Calculations on Mg4SSe3 in Amm2 with DD-r²SCANH yield a theoretical smallest direct gap of 4.528 eV. With r²SCAN+D3(BJ), we obtain for C10H4Br2N4S4 in #14 (at 1 GPa) (remark: without LO-TO splitting) a top optical phonon of 3239 cm-1.